DFT results

[PET-OMat-S (machine-learned potential)] Ta (space group Im-3m): isotropic shear modulus μ (Hill approximation) = 34.40 GPa, E_Hill = 97.26 GPa, elastic modulus C11 = 226.2 GPa, elastic modulus C12 = 167.9 GPa, elastic modulus C44 = 38.41 GPa; vs observed: shear modulus = 69.04 GPa (polycrystal, averaged literature data, extrapolated to 0 K with empirical linear temperature law), Young's modulus = 185 GPa (annealed), C11 = 261 GPa (bcc, single crystal, 300 K, adiabatic), C12 = 161 GPa (bcc), C44 = 82 GPa (single crystal, 300 K)